HSE06 (relaxed in HSE06) gives oxygen vacancy in 1:3:6 amorphous In-Ga-Zn oxide (In:Ga:Zn cation ratio) (154-atom sample no. 3) (remark: a learned potential made the glass; not checked against measurements) a long-range E_m from the lowest-energy site in the +2 charge state of 1.51 eV.
HISS predicts that low-density a-InGaZnO₄ (4.75 g/cm³) with interstitial H (168-atom sample no. 1) (remark: a learned potential made the glass; the activation energy is too high, to judge by measurements) has a long-range E_m from the lowest-energy site in the +1 charge state of 1.28 eV.
HSE06 (relaxed in HSE06) predicts that oxygen vacancy in 5:1:6 amorphous In-Ga-Zn oxide (In:Ga:Zn cation ratio) (162-atom sample no. 3) (remark: a learned potential made the glass; not checked against measurements; the highest saddle's energy is only estimated; corrected for the glass's own relaxation) has a long-range E_m from the lowest-energy site in the +2 charge state of 1.41 eV.
HISS predicts that V_O in amorphous In-Zn-O (In:Zn = 1:2 at. ratio) (156-atom sample no. 7) (remark: a learned potential made the glass; not checked against measurements; the highest saddle's energy is only estimated) has a long-range E_m from the lowest-energy site in the +2 charge state of 1.33 eV.
DFT (r2SCAN) predicts that interstitial H in amorphous In-Ga-Zn oxide (In:Ga:Zn = 3:2:1) (174-atom sample no. 8) (remark: a learned potential made the glass; the activation energy is too high, to judge by measurements) has a long-range E_m from the lowest-energy site in the +1 charge state of 1.09 eV.
HISS predicts that oxygen vacancy in 10:1:1 amorphous In-Ga-Zn oxide (In:Ga:Zn cation ratio) (177-atom sample no. 7) (remark: a learned potential made the glass; not checked against measurements; the highest saddle's energy is only estimated; corrected for the glass's own relaxation) has a long-range E_m from the lowest-energy site in the +2 charge state of 1.30 eV.
HSE06 (relaxed in HSE06) predicts that H interstitial in amorphous In-Ga-Zn-O (In:Ga:Zn = 1:1:2) (162-atom sample no. 5) (remark: a learned potential made the glass; the activation energy is too high, to judge by measurements) has a long-range E_m from the lowest-energy site in the +1 charge state of 1.28 eV.
HSE06 (relaxed in HSE06) predicts that H interstitial in amorphous In-Ga-O (In:Ga = 1:5) (180-atom sample no. 1) (remark: a learned potential made the glass; the activation energy is too high, to judge by measurements) has a long-range E_m from the lowest-energy site in the +1 charge state of 1.44 eV.